Compound, Space group, Case, Theory, Result, experimental value
MnScO3, Cc, -, DFT (r2SCAN), theoretical density 4.52 g/cm^3; decomposition energy ΔE_d (compound minus competing phases) 74 meV/atom; E_coh 6.08 eV per atom, "MnScO3 (hexagonal, LuMnO3 type, P63cm): density 4.48 g/cm³ (X-ray)"
PtC, P3, -, r2SCAN+rVV10, theoretical density 14.07 g/cm^3; decomposition energy ΔE_d (compound minus competing phases) 71 meV/atom; E_coh 6.84 eV per atom; electronic density of states at the Fermi level N(E_F) 0.85 per eV per atom, -
calcite-type ScBO3, R-3c, -, DFT (r2SCAN), theoretical density 3.44 g/cm^3; decomposition energy ΔE_d (compound minus competing phases) -24 meV/atom; E_coh 7.00 eV per atom, density 3.45 g/cm³ (calcite type)
ZnZrTe3, P2_1/m, -, r2SCAN+rVV10, theoretical density 5.92 g/cm^3; decomposition energy ΔE_d (compound minus competing phases) 71 meV/atom; E_coh 3.81 eV per atom, -
Zn2HfGeO6, P2_1/c, -, DFT (r2SCAN), theoretical density 6.31 g/cm^3; decomposition energy ΔE_d (compound minus competing phases) 50 meV/atom, -
BiOF, P4_2/m, -, DFT (r2SCAN), theoretical density 7.36 g/cm^3; decomposition energy ΔE_d (compound minus competing phases) 80 meV/atom; E_coh 3.87 eV per atom, "BiOF (E0_1 type, P4/nmm): density 9.1 g/cm³"
BaNi2TiO6, P1, -, r2SCAN+U, theoretical density 5.65 g/cm^3; decomposition energy ΔE_d (compound minus competing phases) 74 meV/atom, -
PtOF2, P2_1/c, -, r2SCAN+rVV10, theoretical density 9.01 g/cm^3; decomposition energy ΔE_d (compound minus competing phases) 22 meV/atom; E_coh 3.83 eV per atom, -
ordered In0.5Ga1.5Se3, P1, -, r2SCAN+rVV10, theoretical density 5.14 g/cm^3; decomposition energy ΔE_d (compound minus competing phases) 10 meV/atom; E_coh 3.48 eV per atom, -
BaSr2Mn4Hg2As4, I4/mmm, -, DFT (r2SCAN), theoretical density 6.45 g/cm^3; decomposition energy ΔE_d (compound minus competing phases) 33 meV/atom; E_coh 3.22 eV per atom; electronic density of states at the Fermi level N(E_F) 0.29 per eV per atom, -
CuP, I4/mmm, no spin, r2SCAN+rVV10, theoretical density 4.66 g/cm^3; E_coh 3.87 eV per atom; electronic density of states at the Fermi level N(E_F) 0.383 per eV per atom, -
CsRb3KBaMg8Ga8(NO)F48·2H2O, P1, -, DFT (r2SCAN), theoretical density 3.53 g/cm^3; E_coh 4.43 eV per atom, -
Ra2LaTaO6, R-3, -, DFT (r2SCAN), theoretical density 8.60 g/cm^3; decomposition energy ΔE_d (compound minus competing phases) -46 meV/atom; E_coh 6.51 eV per atom, -
Y2MnCo8Cu, P-6m2, -, DFT (r2SCAN), theoretical density 7.53 g/cm^3; decomposition energy ΔE_d (compound minus competing phases) 61 meV/atom; E_coh 4.51 eV per atom; electronic density of states at the Fermi level N(E_F) 0.73 per eV per atom, -
YRuVO6, Cccm, -, DFT (r2SCAN), theoretical density 5.16 g/cm^3; decomposition energy ΔE_d (compound minus competing phases) 331 meV/atom; E_coh 5.83 eV per atom; electronic density of states at the Fermi level N(E_F) 0.28 per eV per atom, -
AlTa3N6, I4_1/amd, -, DFT (r2SCAN), theoretical density 8.91 g/cm^3; decomposition energy ΔE_d (compound minus competing phases) 187 meV/atom; E_coh 6.78 eV per atom, -
Ti5SiSb2, Cmcm, -, DFT (r2SCAN), theoretical density 6.00 g/cm^3; decomposition energy ΔE_d (compound minus competing phases) 67 meV/atom; E_coh 4.78 eV per atom; electronic density of states at the Fermi level N(E_F) 0.70 per eV per atom, -
Ho4Ga2AlSi2, C2/m, -, DFT (r2SCAN), theoretical density 7.67 g/cm^3; decomposition energy ΔE_d (compound minus competing phases) 9 meV/atom; electronic density of states at the Fermi level N(E_F) 0.46 per eV per atom, -
MgSn(AsO4)2, C2/m, -, DFT (r2SCAN), theoretical density 4.75 g/cm^3; decomposition energy ΔE_d (compound minus competing phases) 31 meV/atom; E_coh 4.55 eV per atom, -
BaMnTaN3, Pnma, -, DFT (r2SCAN), theoretical density 7.77 g/cm^3; decomposition energy ΔE_d (compound minus competing phases) 2 meV/atom; E_coh 5.71 eV per atom, -
KBa3Sr4Ta2V6O24, R-3m, -, DFT (r2SCAN), theoretical density 6.35 g/cm^3; E_coh 6.18 eV per atom; electronic density of states at the Fermi level N(E_F) 0.35 per eV per atom, -
Fe2Ta4O13, C2/c, -, DFT (r2SCAN), theoretical density 7.41 g/cm^3; E_coh 6.79 eV per atom, -
La2Fe3CoGe4, C222, -, DFT (r2SCAN), theoretical density 7.27 g/cm^3; decomposition energy ΔE_d (compound minus competing phases) 65 meV/atom; electronic density of states at the Fermi level N(E_F) 0.42 per eV per atom, -
body-centered cubic Sn, -, ISPIN = 1, DFT (r2SCAN), theoretical density 7.35 g/cm^3; E_coh 3.01 eV per atom; electronic density of states at the Fermi level N(E_F) 0.552 per eV per atom, "Sn (A5, I41/amd): density 7.3 g/cm³ (298 K); Sn (I41/amd): cohesive energy 301.2 kJ/mol, or 3.122 eV per atom (enthalpy of atomisation)"
Y5C, C2/m, -, DFT (r2SCAN), theoretical density 4.42 g/cm^3; decomposition energy ΔE_d (compound minus competing phases) 29 meV/atom; E_coh 4.88 eV per atom; electronic density of states at the Fermi level N(E_F) 0.65 per eV per atom, -
AgInSn2SiN4, P2_1/c, -, r2SCAN+rVV10, theoretical density 6.28 g/cm^3; E_coh 4.33 eV per atom, -
GaSb3O6, Cc, ISPIN = 1, r2SCAN+U+rVV10, theoretical density 5.87 g/cm^3, -
CuPd2F6, P21/c, -, r2SCAN+rVV10, theoretical density 5.59 g/cm^3; decomposition energy ΔE_d (compound minus competing phases) 18 meV/atom; E_coh 3.59 eV per atom, -
Y3N, P3m1, -, DFT (r2SCAN), theoretical density 4.92 g/cm^3; decomposition energy ΔE_d (compound minus competing phases) 20 meV/atom; E_coh 5.25 eV per atom; electronic density of states at the Fermi level N(E_F) 0.47 per eV per atom, -
SrYGaTe4, P-1, -, DFT (r2SCAN), theoretical density 4.85 g/cm^3; decomposition energy ΔE_d (compound minus competing phases) 70 meV/atom; E_coh 3.82 eV per atom, -
V4MnNiIrSn, P4/nmm, -, DFT (r2SCAN), theoretical density 9.28 g/cm^3; decomposition energy ΔE_d (compound minus competing phases) 109 meV/atom; E_coh 4.90 eV per atom; electronic density of states at the Fermi level N(E_F) 0.51 per eV per atom, -
Fe3CoAl6, P4/mmm, -, DFT (r2SCAN), theoretical density 5.25 g/cm^3; decomposition energy ΔE_d (compound minus competing phases) 50 meV/atom; E_coh 4.29 eV per atom; electronic density of states at the Fermi level N(E_F) 0.30 per eV per atom, -